First-principles data

We ran rVV10 on triclinic C<sub>2</sub>H<sub>8</sub>Cl<sub>2</sub>N<sub>4</sub>Se<sub>2</sub>Zn [P-1, triclinic] and found that its bulk modulus is 12 GPa.
When trigonal Y<sub>3</sub>Sb<sub>2</sub>Te [P-3m1, trigonal] is calculated with DFT-PBEsol, the bulk modulus is 65 GPa.
We ran DFT-r2SCAN on rhombohedral Hf<sub>3</sub>Co<sub>4</sub>Al [R-3m, rhombohedral] and found that its bulk modulus is 164 GPa.
We ran PET-OMAD-S (machine-learned potential) on cubic Pd<sub>3</sub>Al [Pm-3m, cubic] and found that its bulk modulus is 176 GPa.
We ran DFT-PBEsol on Mg2GeO4 [I-42d] (remark: doubtful) and found that its bulk modulus is 73 GPa. Experimentally, Mg2GeO4 (olivine, Pnma) has a bulk modulus of 122.6 GPa (298 K).
We ran DFT-r2SCAN on monoclinic Cr<sub>2</sub>Mo<sub>5</sub> [C2/m, monoclinic] and found that its bulk modulus is 268 GPa.
We ran DFT-r2SCAN on rhombohedral BiGaCl<sub>6</sub> [R-3, rhombohedral] and found that its bulk modulus is 30 GPa.
When tetragonal TiMnAu<sub>4</sub>Zn<sub>2</sub> [P4/mmm, tetragonal] is calculated with PET-OMat-S (machine-learned potential), the bulk modulus is 118 GPa.
We ran MACE-MPA-0 (machine-learned potential) on rhombohedral Ni<sub>2</sub>CuAl<sub>4</sub> [R3m, rhombohedral] and found that its bulk modulus is 110 GPa.
When hexagonal Ni<sub>3</sub>AuAl<sub>2</sub> [P6/mmm, hexagonal] is calculated with PET-OMat-S (machine-learned potential), the bulk modulus is 127 GPa.
When orthorhombic YAgAl [Pnma, orthorhombic] is calculated with PET-OMat-S (machine-learned potential), the bulk modulus is 72 GPa.
When tetragonal ordered PbSe<sub>0.8</sub>Te<sub>0.2</sub> [I4/m, tetragonal] is calculated with DFT-r2SCAN, the bulk modulus is 49 GPa.
We ran rev-vdW-DF2 on chloromagnesite (MgCl<sub>2</sub>) and found that its bulk modulus is 24 GPa.
When monoclinic Ga<sub>2</sub>SSe<sub>2</sub> [Cc, monoclinic] is calculated with DFT-r2SCAN, the bulk modulus is 35 GPa.
We ran DFT-r2SCAN on Ti2FeN [P63/mmc] (remark: doubtful) and found that its bulk modulus is 137 GPa.
We ran SevenNet-0 (machine-learned potential) on hexagonal LaCuO<sub>2</sub> [P6<sub>3</sub>/mmc, hexagonal] and found that its bulk modulus is 97 GPa. As measured, LaCuO2 (delafossite, R-3m) has a bulk modulus of 154 GPa (powder, 298 K, 3rd-order Birch-Murnaghan fit, high-pressure XRD).
When tetragonal Cs<sub>2</sub>TaSBr<sub>5</sub> [I4mm, tetragonal] is calculated with PET-OMAD-S (machine-learned potential), the bulk modulus is 12 GPa.
When monoclinic PtPd<sub>2</sub>Ni<sub>6</sub> [C2/m, monoclinic] is calculated with PET-OMat-S (machine-learned potential), the bulk modulus is 194 GPa.
When monoclinic BeSnPAs [Cc, monoclinic] is calculated with DFT-r2SCAN, the bulk modulus is 73 GPa.
When tetragonal ZnTiGa<sub>2</sub> [P4/mmm, tetragonal] (using the MgTiGa<sub>2</sub> cell parameters) is calculated with DFT-r2SCAN, the bulk modulus is 77 GPa.
When Co4CuAl3 [R-3m] is calculated with SevenNet-l3i5 (machine-learned potential), the bulk modulus is 198 GPa.
We ran PET-MAD-S 1.6 (machine-learned potential) on trigonal RbCaSbCl<sub>6</sub> [P312, trigonal] and found that its bulk modulus is 13 GPa.
When tetragonal Sc<sub>2</sub>Co<sub>9</sub>Ga [P4/mmm, tetragonal] is calculated with DFT-PBEsol, the bulk modulus is 181 GPa.
We ran PET-MAD-S 1.6+D3(BJ) (machine-learned potential) on tetragonal Mg<sub>2</sub>SnS<sub>4</sub> [I-42m, tetragonal] and found that its bulk modulus is 32 GPa.